First-principles data

At the r2SCAN+rVV10 level, KCdAs (space group P4/nmm) shows a formation energy of -0.56 eV/atom.
At the r2SCAN+U+rVV10 level, CoThI6 (space group P-31c) shows a largest atomic moment of 2.65 μB, a magnetisation of 0.00 T and a lead of parallel spins over the best other order of -1 meV per magnetic atom.
According to r2SCAN, FePt5Si (space group P4/mmm) has a computed band gap of 0.00 eV.
At the r2SCAN level, BaBr2·2H2O (space group C2/c) shows a net magnetic moment of 0.00 μB/atom.
According to r2SCAN, Sc3Al (space group P6_3/mmc) has a computed band gap of 0.00 eV.
According to r2SCAN, LuPtGa (space group P-62m) has a shear modulus of 42 GPa and a Young's modulus of 113 GPa.
According to r2SCAN, Ni2TiIn (space group Fm-3m) has a shear modulus of 51.2 GPa and a Young's modulus of 139 GPa.
At the r2SCAN level, CuGe2P3 (100) (space group Cc) (remark: may be polar) shows a surface energy of 0.97 J/m2.
At the r2SCAN+U+rVV10 level, Tl2NiMnCl6 (space group P4/mmm) shows a largest atomic moment of 4.38 μB, a magnetisation of 0.00 T and a lead of parallel spins over the best other order of -100 meV per magnetic atom.
At the r2SCAN level, Li7Ti10Ni11Al11 (space group Pmm2) (remark: the magnetic order is undecided) shows a largest atomic moment of 0.27 μB, a magnetisation of 0.01 T, a size of the spin polarisation at Fermi level of 37 % and a lead of parallel spins over the best other order of 0.0 meV per magnetic atom.
At the r2SCAN level, α-ThSi2-type LaGe2 (space group I4_1/amd) shows a volume of 24.1 Å³/atom.
According to HSE06, CsIn3As2Se2 (space group I-4m2) has a computed band gap of 1.14 eV.